hcp Ni (P63/mmc), (0001) surface, 16.3 Å film
functional: PBEsol
net magnetic moment μ: 0.65 Bohr magnetons per atom

tetragonal CoNi3(100) surface (I4/mmm, No. 139), 6.9 Å film
functional: MEAM (force field)
surface energy σ: 1.94 J/m^2

rhombohedral Mg2Hg2S3Se(11-20) surface (R3m, No. 160), 4.2 Å film
functional: PBE
theoretical E_gap: 2.39 eV

rhombohedral Mg2PCl (R3m, No. 160), Se atom occupying a Cl lattice site, 1 in 7
functional: PBE
unit-cell parameter a: 4.216 Å
lattice parameter c: 20.41 Å
mean dopant-site bond length (CN = 4): 2.617 Å
per-atom volume change ΔV/V_0: 0.653 %

LiGaTe2 (R3m), (11-20) surface, 6.5 Å film
functional: PBEsol
E_vac − E_VBM: 5.41 eV

skippenite (Bi2Se2Te), ultrathin sheet, 2 layers
functional: HSE06@PBE
CBM depth below vacuum: 4.59 eV

hexagonal Gd2O3(0001) surface (P-3m1, No. 164), 17.5 Å film
functional: PBEsol
CBM depth below vacuum: 2.85 eV
lab value: Gd2O3 (Ia-3): electron affinity 2.5 eV

Na3Sn, (100) thin film, about 10 Å thick, with Zr for the outermost Na
functional: r2SCAN+D3(BJ)+SOC
E_vac − E_F: 3.05 eV

Pb3CdTe4 (C2/m), (100) surface, 7.3 Å film
functional: PBEsol
CBM depth below vacuum: 3.96 eV

orthorhombic Ge5C(100) surface (Imm2, No. 44), 3.8 Å film
functional: RPBE
remark: doubtful: it includes the strain energy of another functional's geometry
surface energy σ: 0.53 J/m^2

α-cristobalite SiO2 (P41212), (100) surface, 5.0 Å film
functional: BKS (force field)
surface energy σ: 1.91 J/m^2
lab value: SiO2 (amorphous): mean surface energy 0.259 J/m² (296 K, surface enthalpy, dried precipitated silica gel, heat of solution calorimetry)

tetragonal ScPO4(100) surface (I-4, No. 82), 8.6 Å film
functional: PBE
surface energy σ: 0.85 J/m^2

D023 HfAl3(100) surface (I4/mmm, No. 139), 4.0 Å film
functional: r2SCAN+rVV10
remark: doubtful: it includes the strain energy of another functional's geometry
surface energy σ: 2.00 J/m^2

monoclinic InGa2Al3N6 (Cm, No. 8)
functional: PBE
theoretical largest gap near E_F: 1.873 eV
theoretical HOMO-LUMO energy gap ΔE_HL: 1.873 eV

TiWRh2 (P4/mmm), (110) surface, 3.9 Å film
functional: PET-OMAD-S (machine-learned potential)
surface energy σ: 2.38 J/m^2

orthorhombic Cu3BrI2(100) surface (Imm2, No. 44), 6.3 Å film
functional: PBE
surface energy σ: 0.00 J/m^2